Computed values

r²SCAN+rVV10 gives Ta2CSeS in P63mc a ΔH$_f$ of -1.0 eV atom⁻¹. r2SCAN meta-GGA predicts that tetragonal Rh$_3$RuMg$_8$Ca$_3$ in I4/mmm has a cell volume per atom of 20 Å3/atom. r2SCAN meta-GGA gives Sc3Hf6Ti3AsTe23 in P31m a cell volume per atom of 32 Å3/atom. DFT (PBEsol) predicts that CsGe4Nb16Te16 in P4/m has a ΔH$_f$ of -0.6 eV atom⁻¹. r²SCAN+rVV10 with independent particles and G0W0's gap predicts that orthorhombic MoW$_3$Pd$_2$Zn$_2$S$_{16}$ in Cmm2 (gap: G0W0, wavelength: 589, thickness: 500) has a difference in optical absorption threshold between polarizations of 0.29 eV, an optical absorption coefficient α at 589 nm of 0.00 per μm, a theoretical maximum solar cell efficiency for a film 500 nm thick of 6.2 % and an electronic contribution to the relative permittivity at the independent-particle level of 5.75. HSE06 hybrid DFT predicts that tetragonal GaZnLuO$_4$ in P4$_1$22 has a cell volume per atom of 12 Å3/atom. r²SCAN+rVV10 gives tetragonal SnPbPt$_2$Th$_2$ in P-4m2 a modulus of elasticity in shear of 47 GPa and an elastic modulus (E) of 124 GPa. r2SCAN meta-GGA predicts that Fe2Sc3Ga2O10 in R-3m has a computed E$_g$ of 0.3 eV. HSE06 hybrid DFT predicts that tetragonal InBAs$_2$ in I-42d has a computed E$_g$ of 1.3 eV. r²SCAN+rVV10 gives triclinic Ca$_4$Ag$_4$Bi$_4$Ge$_4$O$_3$H$_3$Se$_{14}$Cl in P-1 a ρ of 6.04 g/cm³, a signed distance to the hull of all other phases (positive above) of 70 meV/atom and a cohesive energy E$_c$ of 3.69 eV atom⁻¹. r2SCAN meta-GGA predicts that monoclinic Al$_{10}$Si$_2$O$_{19}$ in Pm has a ΔH$_f$ of -3.2 eV atom⁻¹. r2SCAN meta-GGA predicts that triclinic AlGa$_2$Ni$_3$(106) in P1 (NSP calculation) has a surface formation energy of 1.8 J m⁻². r²SCAN+U predicts that the neutral V$_{\mathrm{Ni}}$ defect in tetragonal FeNiAs$_4$O$_8$ in P-4b2 (under nickel-rich conditions) has a formation energy E$_f$ of 1.5 eV. r2SCAN meta-GGA predicts that tetragonal TlTcFe$_2$ in I4/mmm has a bulk modulus B of 128 GPa. r2SCAN meta-GGA gives hexagonal pentacopper silicide(10-10) in P-62m a surface formation energy of 1.5 J m⁻². r2SCAN meta-GGA gives monoclinic MoCaS$_4$ in C2/m a ρ of 2.59 g/cm³, a signed distance to the hull of all other phases (positive above) of 207 meV/atom and a cohesive energy E$_c$ of 4.34 eV atom⁻¹. r²SCAN+rVV10 predicts that monoclinic Sn$_2$HfNa$_6$S$_9$(331) in C2/m has a surface formation energy of 0.5 J m⁻². HSE06 hybrid DFT predicts that Ba2(AsO4)Cl in Pbcm has a computed E$_g$ of 6.1 eV. r2SCAN meta-GGA predicts that tetragonal Co$_4$Fe$_5$ in I4/mmm has a computed E$_g$ of 0.0 eV. r2SCAN meta-GGA predicts that rhombohedral ZrThN$_2$ in R-3m has a ρ of 10.18 g/cm³, a signed distance to the hull of all other phases (positive above) of 47 meV/atom, a cohesive energy E$_c$ of 7.10 eV atom⁻¹ and a density of states at the Fermi level of 0.31 per eV per atom. HSE06 hybrid DFT predicts that tetragonal Sn$_4$PbO$_{10}$ in P4$_2$/mnm has a computed E$_g$ of 2.1 eV. r2SCAN meta-GGA gives monoclinic Ti$_2$NiCuBa$_4$O$_{12}$ in Cm a bulk modulus B of 114 GPa. r2SCAN meta-GGA predicts that orthorhombic Ni$_3$Co$_7$ in Amm2 has a bulk modulus B of 217 GPa. r²SCAN+U predicts that monoclinic SrMnP$_2$O$_8$ in C2/m has a modulus of elasticity in shear of 57 GPa and an elastic modulus (E) of 140 GPa.